Calculated properties

Zn on Ni's site in amorphous Ni50Ta50, mean over sites by PBEsol on r²SCAN geometries (remark: not checked against measurements; a learned potential made the glass; only 2 sites gave a value; sites were chosen for an easy hop of the host's atom) => Eb(solute–V_Ni), neighbouring pair, positive for attraction -0.06 eV, vacancy-mediated migration barrier into an adjacent Ni vacancy 1.45 eV
substitutional B on the Ni site in amorphous Ni55W45, averaged over sites by r2SCAN meta-GGA (remark: not checked against measurements; a learned potential made the glass; some hops differ from the host atom's; only 2 sites gave a value; sites were chosen for an easy hop of the host's atom) => Eb(solute–V_Ni), neighbouring pair, positive for attraction 0.15 eV
substitutional B on the Ni site in amorphous Ni50Zr50, averaged over sites by r2SCAN meta-GGA (remark: not checked against measurements; a learned potential made the glass; only 2 sites gave a value; sites were chosen for an easy hop of the host's atom) => Eb(solute–V_Ni), neighbouring pair, positive for attraction 0.13 eV, vacancy-mediated migration barrier into an adjacent Ni vacancy 1.04 eV